{"compound": "VTiHf2O8", "space_group": "#12", "system": "-2.4% biaxial strain in the (001) plane", "method": "GGA-PBEsol", "largest spin moment on one atom [μB]": 0.937, "mean in-plane stress, positive in tension [GPa]": -6.831}
{"compound": "Ir2CoAl3", "space_group": "C2/m", "system": "+2.4% uniaxial strain along [010]", "method": "r²SCAN", "largest spin moment on one atom [μB]": 0.924}
{"compound": "Al4FeHgSe8", "space_group": "#216", "system": "+2.25% biaxial strain in the (001) plane", "method": "GGA-PBEsol", "largest spin moment on one atom [μB]": 3.251, "energy relative to the unstrained cell [meV/atom]": 4.915, "mean in-plane stress, positive in tension [GPa]": 1.614}
{"compound": "Ta2Fe2MnO8", "space_group": "#15", "method": "r²SCAN", "largest spin moment on one atom [μB]": 4.550}